DFT results

[rSCAN] CFN (space group #44), external pressure of 3 GPa: calculated band gap = 6.0 eV
[LDA] RbInBiH (space group #156): calculated band gap = 0.2 eV
[MGGAC] YSbO₄ (space group #141): calculated band gap = 3.4 eV
[LC-ωPBE] Cu2SiSe3 (space group Cc), +4.5% biaxial strain in the (100) plane: calculated band gap = 5.7 eV
[HSE06] BaSrAgBi (space group #216): calculated band gap = 0.3 eV
[HSE06] Ni₃P₂ (space group #115), uniaxial [100] strain of +1%: calculated band gap = 0.0 eV
[PBEsol] Ba2Pd3SiZn4 (space group C222): calculated band gap = 0.0 eV
[HISS] Sr₂Lu₂O₅ (space group #123): calculated band gap = 4.4 eV
[HSE06] NaAuTe₂ (space group #12), -1% biaxial strain parallel to (001): calculated band gap = 0.0 eV
[SOGGA11-X] SnZn₃S₂Se₂ (space group #35): calculated band gap = 2.7 eV
[r2SCAN] FrRb2Ag3Sb2 (space group R-3m): calculated band gap = 1.4 eV
[PBEsol] Hf5ZrAlAs2 (space group Amm2): calculated band gap = 0.0 eV